DFT results

adsorption system SiH3OC(CH3)(CHC(CH3)(O)) on molybdenum (110); detailed balance with unit sticking on rev-vdW-DF2 (remark: this method missed its lab check on binding energies; a lower, chelated state may have been missed; some starts fell apart, so it may be short-lived); log10 of the desorption rate constant in s⁻¹ (200 °C): -27.3; log10 of the desorption rate constant in s⁻¹ (300 °C): -19.1; log10 of the desorption rate constant in s⁻¹ (400 °C): -13.3
CH2NH* on Si-terminated CoSi2(111); detailed balance with unit sticking on optB88-vdW//rev-vdW-DF2 (remark: the same calculation in rev-vdW-DF2 missed its lab check on binding energies); log10 of the desorption rate constant in s⁻¹ (200 °C): 2.0; log10 of the desorption rate constant in s⁻¹ (300 °C): 4.7; log10 of the desorption rate constant in s⁻¹ (400 °C): 6.6
SiO* on Al-terminated Al3Ti(110); detailed balance with unit sticking on RPBE//rev-vdW-DF2 (remark: the same calculation in rev-vdW-DF2 missed its lab check on binding energies; some starts fell apart, so it may be short-lived); log10 of the desorption rate constant in s⁻¹ (200 °C): -2.9; log10 of the desorption rate constant in s⁻¹ (300 °C): 0.5; log10 of the desorption rate constant in s⁻¹ (400 °C): 2.8
AlCl_ads on tungsten (110); detailed balance with unit sticking on optB88-vdW//rev-vdW-DF2 (remark: the same calculation in rev-vdW-DF2 missed its lab check on binding energies); log10 of the desorption rate constant in s⁻¹ (200 °C): -12.9; log10 of the desorption rate constant in s⁻¹ (300 °C): -8.0; log10 of the desorption rate constant in s⁻¹ (400 °C): -4.5
PF3/CoAl(110) with mixed Al/Co termination; detailed balance with unit sticking on rev-vdW-DF2 (remark: this method missed its lab check on binding energies); log10 of the desorption rate constant in s⁻¹ (200 °C): -3.1; log10 of the desorption rate constant in s⁻¹ (300 °C): 0.3; log10 of the desorption rate constant in s⁻¹ (400 °C): 2.7
Al(CH3CH(CH2)CH3)2(Me-amd) adsorbed on Al-terminated RuAl(100), Me-amd: N,N'-dimethylacetamidinate; detailed balance with unit sticking on rev-vdW-DF2 (remark: this method missed its lab check on binding energies); log10 of the desorption rate constant in s⁻¹ (200 °C): 2.0; log10 of the desorption rate constant in s⁻¹ (300 °C): 5.4; log10 of the desorption rate constant in s⁻¹ (400 °C): 7.7
adsorbed NO on the Ru/Si-terminated (110) surface of CsCl-type RuSi; detailed balance with unit sticking on optB88-vdW//rev-vdW-DF2 (remark: the same calculation in rev-vdW-DF2 missed its lab check on binding energies); log10 of the desorption rate constant in s⁻¹ (200 °C): -4.0; log10 of the desorption rate constant in s⁻¹ (300 °C): -0.5; log10 of the desorption rate constant in s⁻¹ (400 °C): 1.9
cyclo[CH2CH2CH2CHCH] adsorbed on N-terminated ε-TaN(10-11); detailed balance with unit sticking on r2SCAN+rVV10//rev-vdW-DF2 (remark: the same calculation in rev-vdW-DF2 missed its lab check on binding energies); log10 of the desorption rate constant in s⁻¹ (200 °C): -6.4; log10 of the desorption rate constant in s⁻¹ (300 °C): -2.1; log10 of the desorption rate constant in s⁻¹ (400 °C): 0.9
CH3I adsorbed on Rh(111); detailed balance with unit sticking on rev-vdW-DF2 (remark: this method missed its lab check on binding energies); log10 of the desorption rate constant in s⁻¹ (200 °C): 2.9; log10 of the desorption rate constant in s⁻¹ (300 °C): 5.0; log10 of the desorption rate constant in s⁻¹ (400 °C): 6.4
HCl* on Si-terminated Mo3Si(110); detailed balance with unit sticking on r2SCAN+rVV10//rev-vdW-DF2 (remark: the same calculation in rev-vdW-DF2 missed its lab check on binding energies); log10 of the desorption rate constant in s⁻¹ (200 °C): 11.2; log10 of the desorption rate constant in s⁻¹ (300 °C): 11.7; log10 of the desorption rate constant in s⁻¹ (400 °C): 12.0
atomic I adsorbed on Si-terminated NiSi2(111); detailed balance with unit sticking on r2SCAN+rVV10//rev-vdW-DF2 (remark: the same calculation in rev-vdW-DF2 missed its lab check on binding energies); log10 of the desorption rate constant in s⁻¹ (200 °C): -13.2; log10 of the desorption rate constant in s⁻¹ (300 °C): -8.5; log10 of the desorption rate constant in s⁻¹ (400 °C): -5.2
Al(C2H5)3 adsorbate on γ-phase TiAl(110) with Al termination; detailed balance with unit sticking on optB88-vdW//rev-vdW-DF2 (remark: the same calculation in rev-vdW-DF2 missed its lab check on binding energies; some starts fell apart, so it may be short-lived); log10 of the desorption rate constant in s⁻¹ (200 °C): 7.4; log10 of the desorption rate constant in s⁻¹ (300 °C): 9.4; log10 of the desorption rate constant in s⁻¹ (400 °C): 10.7